HSE06 gives the In–Zr complex (In_Hf–Zr_Hf) in monoclinic HfO₂ (charge +1, spin 1, about C1 symmetry, nucleus: O with 1 Zr at 2.04 Å and 2 Hf at 2.08 to 2.16 Å, 2.67 Å from the atom with the most spin) a PAW-sphere p spin population of the atom of 0.071 electrons.

r2SCAN predicts that interstitial Ni in amorphous Nb₂O₅ (EF at midgap) (remark: not checked against measurements; a learned potential made the glass) has a most stable charge state of 2 e.

r2SCAN gives a Ga atom (neighbours O at 1.83, 1.89 and 1.94 Å; nearest metal Zn at 2.87 Å; 1.92 Å from the defect) with the most spin in its sphere at an O vacancy holding one H (charge 0; as H on metal; the missing O was bonded to 1 Ga and 2 Zn; nearest metals Ga at 1.9 Å, Zn at 1.9 Å, Zn at 2.2 Å, Zn at 3.4 Å and Ga at 3.8 Å) in InGaZnO₄ with an amorphous structure (remark: a learned potential made the glass; it may ionize in a larger cell; this form is never the stable one in HSE06) a Ns↑ − Ns↓ in the atom's PAW sphere of 0.173 electrons, an atomic p spin population (PAW sphere) of 0.107 electrons and a d contribution to the atomic spin moment inside the PAW sphere of -0.003 electrons.

HSE06 predicts that the Y–Y complex (Y_Hf–Y_Zr) in ordered Hf₀.₅Zr₀.₅O₂ (Pc, monoclinic) (polar orthorhombic phase, Hf and Zr in alternate (001) planes, charge -1, spin 1/2, about C1 symmetry, nucleus: Zr with 7 O at 1.98 to 2.26 Å, 3.09 Å from the atom with the most spin) (remark: this charge is never the stable one; the isotropic part is numerically unsure by about 3 MHz; the isotropic part lacks core polarization) has an a_iso(⁹¹Zr) of 2.76 MHz.

r2SCAN with semicore states gives an O atom (bonded to 2 Ga and 1 Zn at 1.83 to 1.88 Å) in amorphous gallium-zinc oxide (1:2 Ga:Zn) (quenched structure 5, no defects) (remark: such values missed their lab check; a learned potential made the glass) an oxygen-17 quadrupolar coupling C_Q of 5.80 MHz.

r2SCAN predicts that AlAs (F4̄3m, cubic) (compressed along the [111] axis, cell otherwise free to relax) has a transverse strain ε_[11̄0] under an applied compressive strain of 12% of 2.9 %, a transverse strain ε_[11̄0] under an applied compressive strain of 14% of 3.4 %, a transverse strain ε_[11̄0] under an applied compressive strain of 16% of 4.0 % and a transverse strain ε_[11̄0] under an applied compressive strain of 18% of 4.6 %.

RPBE on r2SCAN geometries predicts that an extra Be atom in amorphous MoN (relaxed from the largest voids, mean over sites) (remark: the same calculation in r2SCAN missed its lab check; a learned potential made the glass; an estimate, as the glass settled further at some sites; single hops understate the barrier to diffusion) has a solution energy at the saddle point of the lowest-barrier hop, relative to bulk Be of 0.29 eV.

r2SCAN+rVV10 predicts that Hf₀.₅Zr₀.₅O₂:(La,Ta) in the polar Pca2₁ phase, on 6.25% and 6.25% of cation sites respectively (εxx = εyy = +2% referred to the polar phase's (001) plane, this phase's own lowest-energy orientation, one SQS realization, Hf₁₄Zr₁₄La₂Ta₂O₆₄) (remark: not checked against measurements) has a relative energy with respect to the ferroelectric Pca2_1 film of -10.6 meV per formula unit.

r2SCAN-D4/SMD//B3LYP-D4 predicts that Si–O bond cleavage in SiH(GeH₃)₂-OH (a cluster model of SiGe) by HF together with H₃O⁺ in aqueous solution (3 additional explicit water molecules, 1 M preassociated etchant, associative pathway) (remark: this method missed its lab check; no saddle was found, so a constrained structure stands in for it) has a ΔG_TS2 relative to the free reactants (Si-O breaking, T = 25 °C) of 23.7 kJ/mol.

HSE06 on r2SCAN+rVV10 geometries predicts that wurtzite ZnS with Ca on 8.33% of the cation sites (stress-free, one quasi-random Zn44Ca4S48 cell, lowest unconstrained path found for polarization reversal in 48 formula units) (remark: not checked against measurements) has a polarization reversal barrier of 64.6 meV per formula unit.

BEEF-vdW on rev-vdW-DF2 geometries predicts that an ordered monolayer of the phosphonic acid C6H7O3P (R-PO(OH)2 → RPO3H* + ½ H2, R = phenyl) on bare Ta(110) surface (molecular coverage 3.72 nm⁻², 2 per periodic cell) (remark: not checked against measurements; a ring has leant over, and binds through its carbons) has an energy of reaction per attached molecule starting from the unfunctionalised substrate and the gas (negative if downhill) of -3.15 eV.

LDA predicts that the ZrSSe/SnSe₂ heterobilayer (ZrSSe on top, ordered Se-Zr-S from the bottom) at the midpoint between the AbC AbC and AbC BcA stackings (stacking notation starts at the bottom, capitals mark anions, common in-plane lattice imposed on the layers) (remark: not checked against measurements) has a ΔE relative to AbC AbC stacking of 30.78 meV per unit cell, an interlayer distance between facing atomic planes of 2.967 Å and an out-of-plane potential difference (top minus bottom, in vacuum) of 59.0 mV.

PBEsol on rescaled r2SCAN geometries gives the substitutional In-Ni pair (both on Ag sites) in Ag (Fm3̄m, cubic) (108-site supercell, pair separation 2.76 Å, lattice-site separation 2.90 Å, 4 common host neighbors) (remark: the same calculation in r2SCAN missed its lab check on indium's pairs in Cu and Ag) an Eb (positive if bound) of 0.097 eV.

r2SCAN+rVV10 predicts that the reaction Ge-Se + NH3 → Ge-NH2 + H-Se of one molecule with one Ge-Se bond in amorphous-phase GeSe₂ (for one representative 2.38 Å Ge–Se bond, attacked Ge coordinated by 4 Se, leaving Se by 2 Ge, Ge–Se–Ge angle 80°) (remark: this method missed its lab check on reaction energies; a learned potential made the glass) has a reaction energy relative to the gas-phase molecule and the pristine glass (negative = exothermic) of 0.80 eV.

harmonic transition-state theory on rev-vdW-DF2 predicts that cyclo[C(CH₂CH₃)(SiH)CHCHCHCH]_ads → cyclo[C(CH₂CH₃)(Si)CHCHCHCH]_ads + H_ads at the Co/Si-terminated CoSi₂(110) surface (remark: this method missed its lab check on barriers) has a log10 of the forward rate coefficient in s⁻¹ at 200 °C of 9.1, a log10 of the forward rate coefficient in s⁻¹ at 300 °C of 10.2, a log10 of the forward rate coefficient in s⁻¹ at 400 °C of 10.9 and a log10 of the reverse rate constant in s⁻¹ at 300 °C, per site at unit coverages of 8.0.

CCSD(T) with measured sublimation enthalpies and rev-vdW-DF2's formation energy of the solid gives the reaction NiCp(NO)(g) + 2 SiH3Cl(g) → NiSi2(s) + 5/2 C2H2(g) + 2 H2(g) + NO(g) + 2 HCl(g) a heat of reaction at 298 K (ΔH) of 5.26 eV.

r2SCAN+rVV10//rev-vdW-DF2 gives CHOH adsorbed on Rh(111) precovered with 3.0 PF3 per nm² (1.01 nm² cell) (remark: the same calculation in rev-vdW-DF2 missed its lab check on clean surfaces; an adsorbed state may be short-lived; the slab's lower magnetic state isn't used) an energy of formation from CH₄(g), H₂O(g) and H₂(g) of 1.20 eV and a ΔE_ads relative to the clean surface (positive = weaker adsorption) of -0.08 eV.

harmonic transition-state theory on r2SCAN+rVV10//rev-vdW-DF2 predicts that Ir(hfac)(CO)₂(ads) → Ir(CF₃C(O)CC(CF₃)O)(CO)₂(ads) + H(ads) on Ir(111) bearing 5.0 O atoms per square nanometre (1.61 nm² cell, hfac: hexafluoroacetylacetonate) (remark: the same calculation in rev-vdW-DF2 missed its lab check on clean surfaces' barriers; the barrier may be far too high, as the path may not begin at the reactant's lowest pose; may be too fast, as any rise to the separated fragments isn't counted) has a log10 of the forward rate coefficient in s⁻¹ at 200 °C of 2.8, a log10 of the forward rate coefficient in s⁻¹ at 300 °C of 4.5, a log10 of the forward rate coefficient in s⁻¹ at 400 °C of 5.8 and a log10 of the probability of reaction per impinging gas molecule at 300 °C, provided the layer does not block it of 0.0.

r2SCAN+rVV10 gives the reaction La-O + H2S → La-SH + H-O of one molecule with one La-O bond in amorphous-phase La₂Si₂O₇ (one typical reaction site, bond length 2.43 Å, first shell of the attacked La: 6 O, of the leaving O: 1 Si and 2 La at 116° and 136° to the bond) (remark: a learned potential made the glass; other bonds change too; rough, as the saddle's unstable mode wasn't resolved; the attacked bond doesn't fully break; a higher saddle may lie on the way) a zero-point energy correction to the transition-state energy relative to the free gas and the empty glass of 0.09 eV.

r2SCAN+rVV10 predicts that the etch step *AlF + *O + HF(g) + HF(g) → *AlF-F + *O-H + HF(g) (HF splitting its H-F bond over AlF and O, with a second HF as the proton's relay) on amorphous Al2O3 with 7.2 F per nm² (at a site with one Al that starts bonded to F at 1.78, O at 1.80, O at 1.88, O at 1.88 and O at 1.88 Å, 1.11 nm² cell) (remark: one patch of a glass that a learned potential made; one site of one small amorphous model; the surface is metastable, as it has a lower form) has a highest occupied energy level of the slab relative to vacuum after the reaction step and removal of any gaseous product of -9.00 eV, a lowest unoccupied energy level of the slab relative to vacuum after the reaction step and removal of any gaseous product of -4.31 eV and a Δμ per cell along the outward normal (final minus initial surface, any gaseous product removed) of -0.24 e Å.

r2SCAN predicts that Si (P6₃/mmc, hexagonal) (hexagonal-diamond structure, in shear on (0001) along [1-100], other stresses relaxed) has a separation of the neighboring silicon atoms pulled apart most when sheared to 17.5% strain of 2.411 Å, a separation of the neighboring silicon atoms pulled apart most when sheared to 21% strain of 2.421 Å, a separation of the neighboring silicon atoms pulled apart most when sheared to 24.5% strain of 2.428 Å, a separation of the neighboring silicon atoms pulled apart most when sheared to 28% strain of 2.433 Å, a separation of the neighboring silicon atoms pulled apart most when sheared to 31.5% strain of 2.438 Å and a separation of the neighboring silicon atoms pulled apart most when sheared to 35% strain of 2.434 Å.

TASK gives O-vacancy defect near the interface of an amorphous HfO₂ film on amorphous Al₂O₃ (at a depth of 3.0 Å in amorphous HfO₂ from interface 1, 3-fold coordinated by Hf) (remark: one site in one model; a metastable level in HSE06; not converged with the cell's size; a lower structure may be missing; the same calculation in HSE06 missed its lab check) an Et − Ev (+2/+1), a-HfO₂ of 3.71 eV.

ωB97X-D3(BJ) predicts that the formation of RuH₃I(PF₃)₃ from RuH₂(PF₃)₃ and HI by gas-phase oxidative addition (remark: a species has a lower, rearranged form) has an iodine–hydrogen distance across the broken bond in the product of 3.03 Å, a Mayer bond order (MBO) of the cleaved I–H bond in the product of 0.02, a Ru–I internuclear separation for the product's new bond of 2.70 Å, a Ru-I Mayer BO (bond formed, product) of 0.86, a Ru–H internuclear separation for the product's new bond of 1.63 Å and a Ru-H Mayer BO (bond formed, product) of 0.68.

r2SCAN gives an O atom (bonded to 1 In and 3 Zn; 2.95 Å from the defect) at an O vacancy holding one H (charge +1; as H on metal; the missing O was bonded to 1 In and 3 Zn; nearest metals Zn at 1.8 Å, Zn at 2.0 Å, In at 2.4 Å, Zn at 2.5 Å and Zn at 3.0 Å) in amorphous In-Zn oxide (In:Zn = 1:3) (remark: such values missed their lab check; a learned potential made the glass) an oxygen-17 quadrupolar coupling C_Q of -2.48 MHz and an asymmetry parameter of the nuclear quadrupole interaction of 0.64.

DLPNO-CCSD(T)/CBS//B3LYP-D4 plus ωB97M-V/SMD solvation gives the aqueous cleavage of the Si-Si bond of SiH2(NH2)-SiH3 (a cluster model of silicon-rich nitride) by water (3 further explicit waters, in pure water, associative path) (remark: this method missed its lab check) a Δ‡G at 25 °C (greatest increase from the reactants or any preceding local minimum) of 84.5 kJ/mol and a base-10 logarithm of the per-bond Eyring rate (s⁻¹) in neat water at 25 °C of -2.0.

r2SCAN molecular dynamics gives the recoil ejection of MgCl from the surface of initially bare MgO(100) surface with O replaced by 2 Cl (5.7 per nm²) (kick along the outward normal to the group MgCl as a whole with ligands that it shared with its neighbours, which has 5 Mg-Cl and 1 Cl-Mg bonds to the surface and whose Mg lies 1.42 Å below the highest atom, 1.41 nm² cell at 0 K, one trajectory after a recoil of 7.92 eV, the departing fragment being the kicked atoms with any ligands that hung on them, less any that have broken away) a peak binding force on the escaping fragment of 2.36 eV/Å and an upward displacement of the departing fragment at the peak retarding force of 3.66 Å.

PBEsol on HSE06 geometries gives vanadium (V, which isn't a vacancy) on Si's site next to a vacancy of Si in 4H-SiC (P63mc) (4H polytype, charge -1, spin 1, on the hexagonal site of Si and the quasi-cubic site of Si, about Cs symmetry, nucleus: Si with 4 C at 1.84 to 1.90 Å, 1.84 Å from the atom with the most spin) (remark: the isotropic part lacks core polarization) an isotropic part of the ²⁹Si hyperfine tensor of 9.95 MHz and a b(²⁹Si) (A∥ = a + 2b) of 0.04 MHz.

r2SCAN on r2SCAN+rVV10 geometries predicts that the reaction Hf-N + H2 → Hf-H + H-N of one molecule with one Hf-N bond in amorphous-phase Hf₂Si₂O₅N₂ (at a 2.22 Å scissile bond chosen as representative, where the attacked hafnium has 3 O and 4 N ligands and the leaving nitrogen binds 4 Hf, its other bonds at 94°, 112° and 113° to this one) (remark: not checked against measurements; a learned potential made the glass; the search is unsure in glasses with a metal; includes a lasting rearrangement of the glass) has a reactant complex energy with respect to the isolated molecule and the empty glass of -0.17 eV.

r2SCAN+rVV10//rev-vdW-DF2 predicts that MoOCl₄(a) → MoCl₄(a) + O(a) on the Mo(321) surface with a preadsorbed chlorine density of 7.2 atoms/nm² (slab area 1.11 × 10⁻¹⁴ cm² per cell) (remark: the same calculation in rev-vdW-DF2 missed its lab check on clean surfaces' barriers; the layer rearranges into a higher form than its reference, and a lower one may exist; the clean surface's value is doubtful; further bonds break past the saddle) has a coverage-induced shift of the transition-state energy from its clean-surface value, both relative to the gas phase of 3.86 eV.

ωB97M(2) with measured sublimation enthalpies gives the reaction Cu(hfac)(vtms)(g) + 1/2 CH3CH2OH(g) → Cu(s) + Hhfac(g) + vtms(g) + 1/2 CH3CHO(g) (Hhfac: hexafluoroacetylacetone (enol), hfac: hexafluoroacetylacetonate, vtms: vinyltrimethylsilane, SiC5H12) (remark: the same calculation in ωB97M-V missed its lab check) a heat of reaction at 298 K (ΔH) of 0.76 eV.

r2SCAN on HSE06 geometries predicts that Mn on Ti's site in anatase TiO2 (I41/amd) (charge 0, spin 3/2, about D2d symmetry, nucleus: Mn with 6 O at 1.89 to 1.90 Å, part of the defect and with the most spin) has an atomic spin population (Voronoi partitioning) of 2.782 electrons.

DD-PBE0 on HSE06 geometries gives the C–P complex (C_N–P_Si) in sinoite (Si₂N₂O) (charge state +1, total spin 1/2, approximate point group C1) a total net spin on carbon atoms of 0.80 electrons, a total net spin on nitrogen atoms of 0.09 electrons, a total net spin on oxygen atoms of 0.07 electrons, a total net spin on phosphorus atoms of 0.02 electrons and a total net spin on silicon atoms of 0.02 electrons.